DFT results

compound; symmetry; case; method; remark; IP [eV]
Ca4CTeI2; C2/m; (010) surface, 4.2 Å film; DFT-PBE; -; 3.3
Zn2SSe (11-20) surface; R3m; thickness t = 7.8 Å; DFT-PBE; -; 5.9
4H-carborundum (10-10) surface; -; slab thickness 10.7 Å, H-passivated; PBE0@PBE; -; 6.0
CsNa2BO3 (100) surface; Pmmn; thickness t = 14.7 Å; PBE+D3(BJ); -; 4.1
BiSbSeTe2; R3m; ultrathin sheet, 1 monolayer; PBEsol+D3; doubtful; 5.2
GaAlAs2 (gallium aluminum arsenide); Cm; (010) facet, thickness t = 10.0 Å; DFT-PBE; -; 5.3
Na4MgTe2Cl2 (100) surface; I4/mmm; thickness t = 5.9 Å; DFT (LDA); -; 5.0
GaAl4P5 (gallium aluminum phosphide); I-4; (100) facet, thickness t = 4.3 Å; MS2; -; 5.9